The (111) surface of Li3As in Pm-3m (4.5 Å film) was studied in PBEsol, where its mean nearest-neighbour distance equals 2.640 angstrom, its vertical distance between the film's topmost and bottommost nuclei equals 2.227 angstrom and its closest atom–atom distance equals 2.640 angstrom. The (100) surface plane of tetragonal CaMnSi in No. 129 (5.9 Å thick film) was studied in PBE, where its mean nearest-neighbour distance equals 2.564 angstrom, its vertical distance between the film's topmost and bottommost nuclei equals 4.518 angstrom and its closest atom–atom distance equals 2.323 angstrom. Within PBEsol, the (11-20) surface of NbVN2 in P-6m2 (8.6 Å film) is found to have a mean nearest-neighbour distance of 2.010 angstrom, a vertical distance between the film's topmost and bottommost nuclei of 7.151 angstrom and a closest atom–atom distance of 1.885 angstrom. The (10-10) surface of wurtzite GaAs in P63mc (6.9 Å film) was studied in PBEsol, where its mean nearest-neighbour distance equals 2.421 angstrom, its vertical distance between the film's topmost and bottommost nuclei equals 5.192 angstrom and its closest atom–atom distance equals 2.384 angstrom. A 2D sheet of orthorhombic PbSnO₂ in No. 25 (1-layer slab) was studied in rVV10, where its mean nearest-neighbour distance equals 2.253 angstrom, its vertical height h between the lowest and highest atoms equals 2.453 angstrom, its unit-cell parameter a equals 4.109 angstrom and its lattice parameter b equals 11.33 angstrom. Within PBEsol, the (010) surface plane of orthorhombic Mg₂CdO₃ in No. 71 (8.9 Å thick film) is found to have a mean nearest-neighbour distance of 2.141 angstrom, a vertical distance between the film's topmost and bottommost nuclei of 6.886 angstrom and a closest atom–atom distance of 2.087 angstrom. The (100) surface plane of monoclinic Ir₄Pd in No. 12 (7.9 Å thick film) was studied in PBE, where its mean nearest-neighbour distance equals 2.623 angstrom, its vertical distance between the film's topmost and bottommost nuclei equals 6.812 angstrom and its closest atom–atom distance equals 2.566 angstrom. Within PBE, the (110) surface plane of galena (PbS) (4.2 Å thick film) is found to have a mean nearest-neighbour distance of 2.730 angstrom, a vertical distance between the film's topmost and bottommost nuclei of 1.996 angstrom and a closest atom–atom distance of 2.730 angstrom. The (11-20) surface of ilmenite-type LiTaO3 in R-3 (10.5 Å film) was studied in PBE, where its mean nearest-neighbour distance equals 1.919 angstrom, its vertical distance between the film's topmost and bottommost nuclei equals 11.14 angstrom and its closest atom–atom distance equals 1.806 angstrom. The (100) surface plane of tetragonal RbLiS in No. 129 (13.1 Å thick film) was studied in PBEsol, where its mean nearest-neighbour distance equals 2.704 angstrom, its vertical distance between the film's topmost and bottommost nuclei equals 11.27 angstrom and its closest atom–atom distance equals 2.383 angstrom. A (001) slab of TiSi₂ (thickness ~11 Å, Zr replacing the outermost Ti atoms) was studied in PBEsol, where its mean nearest-neighbour distance equals 2.543 angstrom, its vertical height h between the lowest and highest atoms equals 8.937 angstrom and its first-neighbor distance from a substitutional site to the film's host atoms equals 2.718 angstrom. Within PBE, the (100) surface plane of monoclinic Ni₅Ag₂ in No. 12 (5.1 Å thick film) is found to have a mean nearest-neighbour distance of 2.458 angstrom, a vertical distance between the film's topmost and bottommost nuclei of 3.692 angstrom and a closest atom–atom distance of 2.363 angstrom. Within PBEsol, the (101) surface of Sc2BiO4Br in P4/mmm (3.6 Å film) is found to have a mean nearest-neighbour distance of 2.086 angstrom, a vertical distance between the film's topmost and bottommost nuclei of 2.376 angstrom and a closest atom–atom distance of 1.874 angstrom. The (11-20) surface of In2BPSb2 in P3m1 (6.3 Å film) was studied in PBE, where its mean nearest-neighbour distance equals 2.356 angstrom, its vertical distance between the film's topmost and bottommost nuclei equals 4.907 angstrom and its closest atom–atom distance equals 1.712 angstrom. A 2D sheet of rhombohedral ZnTiSb₂ in No. 160 (1-layer slab) was studied in PBE+D3(BJ), where its mean nearest-neighbour distance equals 2.647 angstrom, its vertical height h between the lowest and highest atoms equals 3.787 angstrom and its unit-cell parameter a equals 4.094 angstrom. The (11-20) surface of MgCdZnTe3 in P3m1 (6.8 Å film) was studied in PBE, where its mean nearest-neighbour distance equals 2.715 angstrom, its vertical distance between the film's topmost and bottommost nuclei equals 5.075 angstrom and its closest atom–atom distance equals 2.617 angstrom.